Calculations on an O atom (neighbours Ga at 1.93 Å (which has 4 O), Ga at 1.94 Å (4 O), Zn at 2.03 Å (4 O), Ga at 2.09 Å (5 O); 3.52 Å from the defect) at an O vacancy holding one H (charge +1; as H on metal; the missing O was bonded to 3 Ga; nearest metals Ga at 1.6 Å, Ga at 2.7 Å, Ga at 3.2 Å, Ga at 3.4 Å and Zn at 3.4 Å) in amorphous gallium zinc oxide with an atomic Ga:Zn ratio of 2:1 with r²SCAN ΔSCF (remark: not checked against measurements; a learned potential made the glass; without the cell's charged background, about 0.2 eV higher per unit of positive charge) yield an EB(O 1s) − ⟨EB(O 1s, defect-free film)⟩ of 0.10 eV. With RPBE on r²SCAN geometries, we obtain for scandium replacing molybdenum in Mo3Al (No. 223) (rich limits set by the pure elements or spontaneous vacancies, ignoring other compounds) (remark: not checked against measurements) a heat of solution of bulk scandium at the Mo-rich limit of 0.56 eV and a heat of solution of bulk scandium at the Al-rich limit of 0.25 eV. With r²SCAN+rVV10, we obtain for single-layer GaS topped by a parallel MgCl2 monolayer that slides to take the stacking sequence from AbbA BcA to AbbA CaB (sites lettered from the bottom, anions in capitals, strained to a common lattice) (remark: not checked against measurements) a unit cell length a of 3.588 Å, a biaxial lattice strain on GaS of 0.32 %, a biaxial lattice strain on MgCl2 of -0.69 %, a change in the electrostatic potential step (top vacuum minus bottom vacuum) of -7.7 mV, an out-of-plane 2D switchable polarisation (magnitude of ΔPz/2) of 0.034 pC/m and an interlayer binding energy (in AbbA BcA stacking) of 12.76 meV/Å². With DFT-r2SCAN, we obtain for nitrogen replacing selenium in 2H-tungsten diselenide (2H polytype, at the measured lattice, charge -1, C3v symmetry) an average distance between the defect N atom and 3 neighboring W atoms of 2.016 Å and a total spin magnetic moment of 0 Bohr magnetons. With optB88-vdW on rev-vdW-DF2 geometries, we obtain for an ordered monolayer of the thiol C11H24OS (R-SH → RS* + ½ H2, R = 11-hydroxyundecyl) on adsorbate-free Rh(111) surface (4.02 molecules per nm², 1 per cell) (remark: this kind of calculation missed its lab check; such changes were mostly too negative; noisy by about 0.05 eV) a work function shift ΔΦ on coating of -2.09 eV. Calculations on OH⁻-induced rupture of the Si–Si bond in the model silicon cluster SiH3-SiH3 in water (1 further explicit water, etchant at 1 mol/L, associative path) with DLPNO-CCSD(T)/CBS//B3LYP-D4 plus ωB97M-V/SMD solvation (remark: this method missed its lab check; with so few waters the barrier may be far off) yield an activation free energy at 25 °C (largest rise from the reactants or any earlier minimum) of 39.9 kJ/mol and a common logarithm of the transition-state theory (TST) rate per bond per second in 1 molar etchant at 25 °C of 5.8. With PBE0-D3(BJ)//ωB97X-D3(BJ), we obtain for gaseous Ni(CO)3(CNMe) (name: tricarbonyl(methyl isocyanide)nickel) (remark: not checked against measurements; the double hybrid and the other functionals disagree) an adiabatic electron affinity EA_ad (anion fragments into a weakly bound complex) of 0.37 eV. Calculations on Nb substituting for one Co atom at a depth of 2.1 Å in Al/Co-terminated CoAl(110) with r²SCAN+rVV10 on rescaled rev-vdW-DF2 geometries (remark: the same calculation in rev-vdW-DF2 missed its lab check on pure metals; the slab may have a lower magnetic state; run without spin, though it may be magnetic) yield an incorporation energy of Nb in place of Co with respect to crystalline Nb and ferromagnetic crystalline Co of 1.32 eV and a segregation energy relative to the equivalent site 4.1 Å below the surface (negative if this site is favored) of -1.72 eV. Calculations on CH2NC(ads) on RuAl(110) with Al/Ru termination with optB88-vdW//rev-vdW-DF2 (remark: the same calculation in rev-vdW-DF2 missed its lab check) yield a formation energy E_f with respect to gaseous CH4, NH3 and H2 of 2.79 eV. With r²SCAN ΔSCF on r²SCAN+rVV10 geometries, we obtain for an N atom (in C8H20N2Ti; bonded to 2 C and Ti; one of 2 alike) of the adsorbed product of the step O-H* + O-Ti(NEt2)3* → (O)2Ti(NEt2)2* + HNEt2 (earlier: Ti(NEt2)4 binds at O-H and loses NEt2 as HNEt2) on hydroxylated (001) face of anatase-phase TiO2 bearing 4.7 terminal OH groups per square nanometer (coverage 0.78 per nm²) (remark: not checked against measurements; the real surface's full reconstruction is left out; the product may have lower forms) a core-level N 1s binding-energy shift (relative to N bonded to 2 C and Ti in gaseous Ti(NEt2)4) of 0.53 eV, an initial-state part of the N 1s shift (relative to N bonded to 2 C and Ti in gaseous Ti(NEt2)4) of 1.53 eV and a final-state (screening) part of the N 1s shift (relative to N bonded to 2 C and Ti in gaseous Ti(NEt2)4) of -1.00 eV. With LAK on r²SCAN geometries, we obtain for a Ga atom (neighbours O at 1.78, 1.81 and 1.90 Å; H at 1.67 Å; nearest metal Ga at 3.09 Å; 1.67 Å from the defect) at an O vacancy holding one H (charge +1; as H on metal; the missing O was bonded to 2 In and 1 Ga; nearest metals Ga at 1.9 Å, In at 1.9 Å, In at 2.5 Å, Ga at 2.9 Å and Zn at 3.0 Å) in amorphous In-Ga-Zn oxide (In:Ga:Zn = 2:3:1) (remark: such values missed their lab check; a learned potential made the glass; the sign means little, as η is near 1) a C_Q(⁷¹Ga) of -25.2 MHz and a quadrupolar asymmetry parameter ηQ of 0.92. Calculations on a ruthenium interstitial defect in 4H-silicon carbide (4H polytype, charge -1, spin 1/2, about C1 symmetry, nucleus: Ru with 4 C at 2.00 to 2.17 Å and 6 Si at 2.16 to 2.48 Å, part of the defect and with the most spin) with DFT-HSE06 (remark: not checked against measurements) yield a quadrupolar coupling constant of ruthenium-101 of 105 MHz and an electric field gradient asymmetry parameter of 0.12. Calculations on an O atom (bonded to 4 Zn; 3.19 Å from the defect) at an O vacancy holding one H (charge +1; as H on metal; the missing O was bonded to 4 Zn; nearest metals Zn at 1.6 Å, Zn at 2.0 Å, Zn at 2.1 Å, Zn at 2.9 Å and Zn at 3.5 Å) in amorphous Ga-Zn oxide (Ga:Zn = 1:5) with HSE06 on r²SCAN geometries (remark: such values missed their lab check; a learned potential made the glass) yield an oxygen-17 quadrupolar coupling C_Q of -1.91 MHz. With RPBE//rev-vdW-DF2, we obtain for the reaction H2O* → OH* + H* on Ir(211) precovered with 14.6 F per nm² (1.09 nm² cell) (remark: the layer has a lower arrangement that the search missed; the barrier may be too high, as the path starts above the reactants' lowest state; the layer rearranges into a higher form than its reference, and a lower one may exist) a reaction barrier measured from the adsorbed reactant of 3.11 eV, a TS energy vs. gas-phase reactant of 1.73 eV and a transition-state energy relative to that on the clean surface, both referenced to the gas phase of 1.38 eV. Calculations on the band of the twist of CH2 bonded to C and Si (mixed with the rock of CH3 bonded to C; the lower in wavenumber of 2 such; one mode per cell) at the reacting site after the step O-H* + O-Si(nPr)Cl2* → (O)2Si(nPr)Cl* + HCl (earlier: Si(nPr)Cl3 binds at O-H and loses Cl as HCl) on amorphous SiO2 with 4.1 OH per nm² (1.5 nm² cell) with DFT-PBEsol (remark: not checked against measurements; one small patch, and a learned potential made the glass; the product may have lower forms; rough, from few k-points) yield an infrared band strength per cell, summed over the two in-plane axes of 7.7 km/mol. With r²SCAN on r²SCAN+rVV10 geometries, we obtain for an isolated slab with 6 metal-atom layers built from bulk P42/nmc HfO2 in the (101) orientation (indexed on a 3.6 × 3.6 × 5.2 Å cell, with 2 H2O taken up on each face, doped with 1 La for Hf and 1 interstitial H per 45 Å² cell, dopants in the outermost cation layer at the face with the lower vacuum level before doping) (remark: not checked against measurements; includes the doped film's leaving its phase; sensitive to the arrangement of H) a ΔE_vac(doped) − ΔE_vac(undoped), both taken as the originally higher-E_vac face minus the originally lower one of 2.53 eV. Calculations on the nitrogen–vacancy complex (N_O–V_Al) in theta-alumina (charge -3, spin 1/2, on the Al site with 4 O at a mean 1.77 Å and the O site with 3 Al at a mean 1.83 Å, about Cs symmetry, nucleus: N with 2 Al at 1.92 Å, part of the defect and with the most spin) with DFT-HSE06 yield a ¹⁴N isotropic hyperfine coupling constant of 34.5 MHz, an axial part b of the ¹⁴N hyperfine interaction (A∥ = a_iso + 2b) of 40.2 MHz, a quadrupolar coupling constant CQ for nitrogen-14 of 5.17 MHz, an electric field gradient asymmetry parameter of 0.19, a net spin within the atom's Voronoi cell of 0.899 electrons and a spin-up minus spin-down s occupation in the atom's PAW sphere of 0.024 electrons. Calculations on an O atom (neighbours In at 2.03 Å (which has 5 O), In at 2.12 Å (5 O), In at 2.20 Å (6 O); 2.98 Å from the defect) at interstitial H (charge -1; as H on metal; nearest metals In at 1.8 Å, Zn at 2.6 Å, In at 3.1 Å, Zn at 3.1 Å and Zn at 3.1 Å) in amorphous indium zinc oxide with an atomic In:Zn ratio of 1:1 with HSE06 ΔSCF on r²SCAN geometries (remark: not checked against measurements; a learned potential made the glass; usually not the lowest form at this charge; without the cell's charged background, about 0.2 eV higher per unit of positive charge) yield an EB(O 1s) − ⟨EB(O 1s, defect-free film)⟩ of -0.61 eV. With harmonic transition-state theory on rev-vdW-DF2, we obtain for Al(N(CH3)2)F* → Al(N(CH3)2)* + F* on the Al-terminated D0_23-ZrAl3(110) surface (remark: this method missed its lab check on barriers) a 200 °C forward rate constant, log10(k/s⁻¹) of 5.1, a 300 °C forward rate constant, log10(k/s⁻¹) of 6.4, a 400 °C forward rate constant, log10(k/s⁻¹) of 7.4 and a 300 °C reverse rate constant per site at unit coverages, log10(k/s⁻¹) of 10.9. With RPBE on rescaled PBEsol geometries, we obtain for the B step (close-packed, with a triangular microfacet) on the (111) surface of Pt (Fm-3m) (unreconstructed, one layer high, from the vicinal (221) surface with terraces 8.0 Å wide) (remark: the same calculation in r2SCAN+rVV10 missed its lab check) a step energy per repeat unit along the edge of 229 meV and an E_step per unit length of 81.1 meV/Å. With HSE06 on r²SCAN geometries, we obtain for a Ga atom (bonded to 5 O; to 4 O without the defect; 3.43 Å from the defect) at interstitial H (charge -1; as a hydroxyl; nearest metals Zn at 2.4 Å, Zn at 2.5 Å, Ga at 2.6 Å, Zn at 2.7 Å and Ga at 2.9 Å) in amorphous Ga-Zn oxide (Ga:Zn = 1:1) (remark: such values missed their lab check; a learned potential made the glass; metals trap two of the electrons; the sign means little, as η is near 1) a C_Q(⁷¹Ga) of -8.8 MHz. Calculations on interstitial Na near the interface of SiO2 on Si3N4 (4.8 Å into the amorphous Si3N4 from interface 2, bonded to 1 H + 3 N at charge +1) with HISS (remark: one site in one model; shallow levels aren't counted) yield a stable charge state across the a-Si3N4 band gap of 1 e. With HSE06 on r²SCAN geometries, we obtain for an In atom (bonded to 4 O and 1 H; to 5 O without the defect; 2.08 Å from the defect) at an O vacancy holding one H (charge +1; as H on metal; the missing O was bonded to 3 In; nearest metals In at 2.1 Å, In at 2.2 Å, In at 2.6 Å, Ga at 2.7 Å and Ga at 3.2 Å) in amorphous In-Ga-Zn oxide (In:Ga:Zn = 2:1:3) (remark: such values missed their lab check, which had only other elements; a learned potential made the glass) a ¹¹⁵In quadrupolar coupling constant C_Q of 164 MHz. Calculations on the [Pt(SO4)(OH)(H2O)2]⁻ anion in water (square planar, singlet, ligand bound by 1 sulfuryl O; ligand, in any protonation state: sulfate) with ωB97M-V/SMD//B3LYP-D4 with no outer waters yield a partial charge on Pt from IAO population analysis of 0.87 e, a sum of IAO partial charges over the atoms of the SO4 ligand of -1.57 e, an average H2O ligand charge (IAO) of 0.16 e, an IAO partial charge of the OH ligand of -0.60 e and a charge of the most positive hydrogen atom in the intrinsic atomic orbital basis of 0.451 e. With r²SCAN+rVV10 with HSE06 band edges, we obtain for P on Ge's site in Ge4Se3S (P-1) (an ordered alloy, on the 2i site with 1 S + 2 Se neighbours at a mean 2.53 Å, with the pure elements as reservoirs) (remark: not checked against measurements) a formation energy (EF = Eg/2) of 1.16 eV and a stable charge state q at midgap EF of 1 e. Calculations on Si-Ge bond breaking by OH⁻(aq) in SiGe modeled as a Si(GeH3)(OH)2-GeH3 cluster (6 further explicit waters, etchant at 1 mol/L, associative path) with LC-ωPBE-D3(BJ)/SMD//B3LYP-D4 (remark: this method missed its lab check) yield a Gibbs free energy of association of the separated reactants into the reactant complex at 25 °C of -21.3 kJ/mol, an activation free energy ΔG‡ from the isolated reactants to TS1 at 25 °C (H transfer with formation of the Si-O bond) of 35.4 kJ/mol, a Gibbs free energy at 25 °C of adduct intermediate Int1 referenced to the infinitely separated reactants of 13.7 kJ/mol, a free energy of the second transition state (Si–Ge bond breaking) relative to the isolated reactants at 25 °C of 19.1 kJ/mol, a Gibbs free energy of the second intermediate (bond cleaved, new group on the central atom) relative to the separated reactants at 25 °C of -17.6 kJ/mol and a Gibbs free energy of TS3 (H transfer) relative to the separated reactants at 25 °C of -13.8 kJ/mol. Calculations on an O atom (bonded to 1 In and 2 Ga; 2.75 Å from the defect) at interstitial H (charge -1; as a hydroxyl; nearest metals Ga at 2.5 Å, Ga at 2.6 Å, In at 2.9 Å, In at 3.1 Å and Ga at 3.3 Å) in amorphous indium gallium oxide with an atomic In:Ga ratio of 1:2 with DFT-r2SCAN (remark: not checked against measurements; a learned potential made the glass; it may ionize in a larger cell; metals trap two of the electrons, and in HSE06 such forms are almost never as stable as charge +1; without the cell's charged background, about 0.2 eV higher per unit of positive charge; with the core hole its sign may differ) yield an initial-state O 1s core-level binding energy shift relative to the O average in the defect-free film of -0.52 eV and an initial-state O 1s core-level shift (CLS) from the same atom's binding energy in the pristine structure of 0.13 eV. With rev-vdW-DF2, we obtain for the reaction Ti(CH3)Cl3* → TiCl3* + CH3* on Al-terminated γ-TiAl(110) precovered with 8.8 Cl per nm² (1.37 nm² cell) (remark: this method missed its lab check on clean surfaces' barriers; the surface itself rearranges; the layer rearranges into a lower form than its reference; an adsorbed state may be short-lived; the layer has a lower arrangement that the search missed; counts from the reactant's rearranged layer; the top may be too high, as its layer is in a higher form than the reactant's; the search may have missed a lower arrangement of the layer; may include a further rebuilding of the surface; the layer is metastable; no saddle, and the path may rise further) an energy barrier of the proposed pathway from the adsorbed reactant of 1.76 eV. Calculations on molybdenum replacing germanium in argutite (germanium dioxide) (charge 0, spin 1, about D2h symmetry, nucleus: Ge with 6 O at 1.86 to 1.91 Å, 3.47 Å from the atom with the most spin, mean of 4 alike) with PBEsol on HSE06 geometries yield a ⁷³Ge quadrupolar coupling constant of 17.2 MHz and a net spin within the atom's Voronoi cell of 0.008 electrons. Calculations on the reaction Si-CH3 + CH3OH → Si-OCH3 + CH4 of one molecule with one Si-CH3 bond in organosilicate glass (SiCOH) with CH3/Si = 1 (Si22C22O33H66 model) (at one 1.84 Å bond picked as typical, with the attacked Si bonded to 3 O and 1 C, and the leaving C to 3 H and 1 Si at angles of 110°, 111° and 112° to the bond) with r²SCAN on r²SCAN+rVV10 geometries (remark: barely checked against measurements; the glass is a bond-switching model; probably about 0.2 eV too low, to judge by coupled cluster on molecules) yield a transition-state energy relative to the gas-phase molecule and pristine glass of 2.13 eV and a reaction barrier measured from the molecule's most stable state beside the bond of 1.87 eV. With PBEsol ΔSCF on HSE06 geometries, we obtain for a Ga atom (bonded to 3 O at 1.79 to 1.83 Å and 1 F at 1.91 Å; bonded to the added F; 0.4 Å into the amorphous InGaZnO4 from the interface) at an O vacancy with added F (charge +1; 0.9 Å into the amorphous Al2O3 from the interface) in a stack of a-Al2O3-coated a-InGaZnO4 (remark: atoms' shifts narrowly missed their lab check; one small model of the interface; includes a wider rearrangement of the stack; atoms move off their sites) a Ga 2p core-level shift with respect to the mean binding energy in the interior of a-InGaZnO4 without the defect of 0.37 eV, an initial-state term of the Ga 2p XPS chemical shift, measured from the mean peak position within the amorphous InGaZnO4 layer of the model without the defect of 0.11 eV and a final-state term in ΔEB(Ga 2p), taking the interior mean of the defect-free amorphous InGaZnO4 as zero of 0.26 eV. With r²SCAN molecular dynamics, we obtain for the recoil ejection of C from the surface of free sheet of graphene (kick along the outward normal to the C atom, which has 3 C-C bonds to the surface and is outermost, 3.91 nm² cell at 0 K) (remark: this method missed its lab check on differences between elements' cohesive energies) a recoil ejection threshold of 20.8 eV and a minimum recoil energy for ejection over the removal energy at frozen geometry of 1.35.